Task: estimate the GGA-PBEsol result for Y(i)^{0} in LaY2In6 intermetallic (space group P6/mmm, hexagonal) (27-atom supercell).
Answer: near-Fermi-level density of states (DOS, window half-width ≈ 0.4 eV) 0.550 states/eV per atom

Q: What does TM give for Fe2O3 (space group R-3c)?
A: The near-Fermi-level density of states (DOS, window half-width ≈ 0.4 eV) is 0.421 states/eV per atom, the electron spin polarization in an energy window around E_F is -92.92 % and the maximum site-projected spin moment is 0.948 μB.
In the lab, Fe2O3 (α, corundum, R-3c) shows an ordered moment of 5 μB (for Fe, approximate, neutron diffraction).

Task: estimate the r²SCAN+SOC result for a neutral Zr vacancy (8-fold site) in Zr5Sn3N (space group P63/mcm) (36-atom cell).
Answer: near-Fermi-level density of states (DOS, window half-width ≈ 0.4 eV) 0.545 states/eV per atom

Task: estimate the vdW-DF3-opt1 result for S(Te) in CdI2-type PdTe2 (on 1 of 36 sublattice sites).
Answer: near-Fermi-level density of states (DOS, window half-width ≈ 0.4 eV) 0.500 states/eV per atom

Task: estimate the r²SCAN+SOC result for Fe6Co4PtNi intermetallic (space group P4mm, tetragonal).
Answer: near-Fermi-level density of states (DOS, window half-width ≈ 0.4 eV) 0.597 states/eV per atom, maximum site-projected spin moment 3.223 μB and magnitude of the largest atomic orbital magnetic moment 0.066 μB

Q: What does HSE give for Sr2AgGa (space group P4/mmm)?
A: The near-Fermi-level density of states (DOS, window half-width ≈ 0.4 eV) is 0.570 states/eV per atom.

Q: What does GGA-PBEsol give for CaCu2Al2 intermetallic (space group I4/mmm, tetragonal)?
A: The near-Fermi-level density of states (DOS, window half-width ≈ 0.4 eV) is 0.493 states/eV per atom.

Q: What does HSE give for Al(Ni)^{0} in Ti2PtNiCu2Al2 (space group P-4m2, tetragonal) (32-atom supercell)?
A: The near-Fermi-level density of states (DOS, window half-width ≈ 0.4 eV) is 0.263 states/eV per atom.

Q: What does vdW-DF2 give for Si2GeSn (space group Imm2, orthorhombic)?
A: The near-Fermi-level density of states (DOS, window half-width ≈ 0.4 eV) is 0.056 states/eV per atom.

Q: What does r²SCAN give for Pt (space group I4/mmm, tetragonal)?
A: The near-Fermi-level density of states (DOS, window half-width ≈ 0.4 eV) is 1.041 states/eV per atom.

Q: What does r²SCAN give for v(Cu)^{0} (site 2 of 2) in Au12Cu3Zn intermetallic (space group P4/mmm, tetragonal) (32-atom supercell)?
A: The near-Fermi-level density of states (DOS, window half-width ≈ 0.4 eV) is 0.280 states/eV per atom.

Q: What does HSE give for v(Ir)^{0} (4-fold site) in CaIr2Sn2 intermetallic (space group P4/nmm, tetragonal) (30-atom supercell)?
A: The near-Fermi-level density of states (DOS, window half-width ≈ 0.4 eV) is 0.394 states/eV per atom.

Q: What does GGA-PBEsol give for a neutral Au-on-Zn antisite in Mg2Sc2Au3Zn (space group P-4m2) (32-atom cell)?
A: The near-Fermi-level density of states (DOS, window half-width ≈ 0.4 eV) is 0.497 states/eV per atom.

Task: estimate the GGA-PBEsol result for Zn substituting for Al in Hf2Cr3Al (space group R-3m) (1 in 4).
Answer: near-Fermi-level density of states (DOS, window half-width ≈ 0.4 eV) 1.084 states/eV per atom

Q: What does r²SCAN give for Nb(Si) in MnFe2Si (manganese iron silicide) (space group Fm-3m, cubic) (on 1 of 8 sublattice sites) (remark: doubtful)?
A: The near-Fermi-level density of states (DOS, window half-width ≈ 0.4 eV) is 0.634 states/eV per atom, the electron spin polarization in an energy window around E_F is 82.91 %, the net magnetic moment of the simulation cell (spin only) is 25 μB and the maximum site-projected spin moment is 2.845 μB.

Q: What does r²SCAN+rVV10 give for Ca6FeN5 (space group P63/mcm) (remark: doubtful: the cells may differ in a second way, such as a distortion that only some of them made, so their differences needn't come from the stated change)?
A: The near-Fermi-level density of states (DOS, window half-width ≈ 0.4 eV) is 0.196 states/eV per atom.

Q: What does optB88-vdW give for In(Si) (9-fold site) in LaNi6Si4 (lanthanum nickel silicide) (space group P-6m2, hexagonal) (on 1 of 12 sublattice sites)?
A: The near-Fermi-level density of states (DOS, window half-width ≈ 0.4 eV) is 0.563 states/eV per atom.

Task: estimate the LAK result for Hf2ZnAl3 intermetallic (space group R-3m, rhombohedral).
Answer: near-Fermi-level density of states (DOS, window half-width ≈ 0.4 eV) 0.379 states/eV per atom

Q: What does LDA give for a neutral Te-on-Co antisite (next to 2 Br and 4 Te) in Co2Te2ClBr (space group Pmm2) (24-atom cell) (remark: doubtful)?
A: The near-Fermi-level density of states (DOS, window half-width ≈ 0.4 eV) is 0.742 states/eV per atom and the net magnetic moment of the simulation cell (spin only) is 0.002 μB.

Q: What does r²SCAN+rVV10 give for Sn(Al) (site 4 of 4) in WMoPtAl9 intermetallic (space group P312, trigonal) (on 1 of 27 sublattice sites)?
A: The near-Fermi-level density of states (DOS, window half-width ≈ 0.4 eV) is 0.404 states/eV per atom.

Task: estimate the optB88-vdW result for Ba2MgAg3Zn4 intermetallic (space group P-4m2, tetragonal).
Answer: near-Fermi-level density of states (DOS, window half-width ≈ 0.4 eV) 0.567 states/eV per atom

Q: What does r²SCAN+SOC give for a neutral Mg-on-Zn antisite in MgLaZn2In (space group I-4m2) (25-atom cell)?
A: The near-Fermi-level density of states (DOS, window half-width ≈ 0.4 eV) is 0.509 states/eV per atom.

Task: estimate the GGA-PBEsol result for In(Si) (site 1 of 2) in TiMo2Si2C5 (space group P3m1, trigonal) (on 1 of 8 sublattice sites).
Answer: near-Fermi-level density of states (DOS, window half-width ≈ 0.4 eV) 0.478 states/eV per atom

Task: estimate the GGA-PBEsol result for v(Co)^{0} in Mn2Fe2Co2GaAl (space group P-4m2, tetragonal) (32-atom supercell) (remark: doubtful).
Answer: near-Fermi-level density of states (DOS, window half-width ≈ 0.4 eV) 0.849 states/eV per atom, electron spin polarization in an energy window around E_F 69.58 %, net magnetic moment of the simulation cell (spin only) 21.1 μB and maximum site-projected spin moment 2.561 μB